DFT results

## a 6-atom Sb cluster on hydroxylated monoclinic HfO2(-111), with 2.3 terminal OH and 2.3 bridging OH per nm², lowest form found, unreacted with the surface
rev-vdW-DF2 results
remark: the same calculation in r2SCAN+rVV10 missed its lab check
island binding energy per atom with respect to well-separated adatoms (> 0 if bound): 1.61 eV
detachment energy of one atom to an isolated adatom: 2.11 eV
average binding energy per atom of the supported cluster, free-atom reference (positive = bound): 2.55 eV
energy required to break up into separate 4- and 2-atom clusters on the surface: 0.83 eV
energy required to break up into separate 3- and 3-atom clusters on the surface: 1.67 eV

## Zn_3 cluster on monolayer MoTe2, minimum-energy configuration found, non-reacted with the surface
r²SCAN+rVV10 results
remark: this method missed its lab check
island binding energy per atom with respect to well-separated adatoms (> 0 if bound): 0.28 eV
detachment energy of one atom to an isolated adatom: 0.61 eV
formation energy per atom relative to the bulk metal: 1.19 eV
average binding energy per atom of the supported cluster, free-atom reference (positive = bound): 0.49 eV